With PBE, we obtain for FeWN2 [P6_3/mmc] a formation energy of -0.21 eV/atom.
With r2SCAN+rVV10, we obtain for Hg2NiPdS4 [P-1] a formation energy of -0.32 eV/atom.
With r²SCAN, we obtain for Na2CaCu2As2 [Pm] a formation energy of -0.56 eV/atom.
Calculations on NiMn(OH)6 [P1] with r2SCAN+U+rVV10 yield a formation energy of -1.27 eV/atom.
With r²SCAN, we obtain for CsKCaSi4 [P2_1/m] a formation energy of -0.24 eV/atom.
With PBE, we obtain for K3Cr4O8 [R-3m] a formation energy of -1.85 eV/atom.
Calculations on CaPd2P2 [I4/mmm] with r²SCAN yield a formation energy of -0.93 eV/atom.
Calculations on La4O4(O2)F2 [Cmm2] with r²SCAN yield a formation energy of -3.55 eV/atom.